Calculated properties

According to HSE06, MgZn4Se4S (C2) has a computed band gap of 2.7 eV.

At the HSE12s level, monoclinic Ag$_{4}$Hg$_{2}$SiGeSe$_{4}$Te$_{4}$ (C2) shows a computed band gap of 1.0 eV.